compound  case  method  remark  core-level Mo 3d5/2 binding energy (from the Fermi level, calibrated to one measured line) [eV]  core-level Mo 3d5/2 binding-energy shift (relative to the substrate's own line) [eV]
bare Mo(110)  surface Mo atom (bonded to 10 Mo, and to Cl of the adsorbate; level with the adsorbate-free surface's top heavy atom; one of 6 alike) beside intact adsorbed TiCl4, coverage 0.89 per nm²  RPBE ΔSCF on r²SCAN+rVV10 geometries  its lab check passed, but had no case like this; partly dissociated, with a bond stretched by over 18%; at best metastable, as a reacted form is lower  227.71  -0.18